Calculated properties

zinc-blende GaAs (F-43m), interstitial N, charge 0, spin 1/2, about C2v symmetry, nucleus: As with 4 Ga at 2.43 to 2.46 Å, 3.67 Å from the atom with the most spin, mean of 4 alike by HSE (remark: the isotropic part lacks core polarization; in a test radical the isotropic part was over 25% off the all-electron value) => arsenic-75 hyperfine tensor eigenvalue with the smallest absolute value 32.3 MHz, ⁷⁵As hyperfine principal component A2 (ordered by magnitude) 33.5 MHz, ⁷⁵As A-tensor principal value A3 (ordered by increasing magnitude) 54.0 MHz